Computed values

According to PBE+SOC, C15 Cr2Nb has a DOS within ~0.2 eV of EF of 1.090 states/eV per atom.
At the DFT-PBEsol level, the Fe-Ni compound FeNi (space group #166) (remark: doubtful) shows a DOS within ~0.2 eV of EF of 0.841 states/eV per atom.
According to DFT-PBE, α-diplatinum silicide (+1% biaxial strain in the (001) plane) has a DOS within ~0.2 eV of EF of 0.313 states/eV per atom, a Fermi-surface average of vF of 8.537 10⁵ m/s, an E(ε) − E(0) of 2.717 meV/atom and a ⟨σ∥⟩ (tension positive) of 2.581 GPa.
According to SCAN, β-tin Si (space group I41/amd) has a DOS within ~0.2 eV of EF of 0.330 states/eV per atom and a Fermi-surface average of vF of 12.98 10⁵ m/s.
At the BLYP level, δ-TiH2 (space group Fm-3m) (at 4.5 GPa) shows a DOS within ~0.2 eV of EF of 0.605 states/eV per atom and a Fermi-surface average of vF of 1.860 10⁵ m/s.
At the DFT-PBEsol level, the titanium tantalum niobium nitride TiTaNbN3 (space group #44) shows a DOS within ~0.2 eV of EF of 0.425 states/eV per atom.
According to DFT-r2SCAN, the W-Mo compound WMo (space group #65) (+2% biaxial strain in the (001) plane, other dimensions held) (remark: doubtful: the k-mesh, or the interpolation on it, may be too coarse) has a DOS within ~0.2 eV of EF of 0.494 states/eV per atom.
At the TPSS level, the Pb-Cu-In compound Pb2CuIn (space group #123) shows a DOS within ~0.2 eV of EF of 0.415 states/eV per atom and a Fermi-surface average of vF of 9.810 10⁵ m/s.
At the DFT (LDA) level, Ga2AlC2 (space group I4/mmm) shows a DOS within ~0.2 eV of EF of 0.329 states/eV per atom.
According to DFT (LDA), AgCu2Sn (space group F-43m) has a DOS within ~0.2 eV of EF of 0.217 states/eV per atom and a Fermi-surface average of vF of 12.20 10⁵ m/s.
According to revPBE+D3(BJ), the Au-Cu-Ag compound Au3Cu2Ag3 (space group #115) (remark: doubtful: the k-mesh, or the interpolation on it, may be too coarse) has a DOS within ~0.2 eV of EF of 0.323 states/eV per atom.
According to PW91, the Lu-Rh-Co compound LuRhCo (space group #74) has a DOS within ~0.2 eV of EF of 1.030 states/eV per atom, an electron spin polarization in an energy window around EF of -19.76 % and a maximum site-projected spin moment of 0.669 μ_B.
At the DFT-PBEsol level, Zr4AlGe (space group P-6m2) shows a DOS within ~0.2 eV of EF of 0.747 states/eV per atom.
According to SCAN, 15R-silicon carbide has a DOS within ~0.2 eV of EF of 0.138 states/eV per atom.
According to DFT-r2SCAN, the Hf-Co compound HfCo2 (space group #227) (at 9 GPa) has a DOS within ~0.2 eV of EF of 1.240 states/eV per atom.
According to rSCAN, LaCoInGa (space group Cmmm) has a DOS within ~0.2 eV of EF of 0.844 states/eV per atom.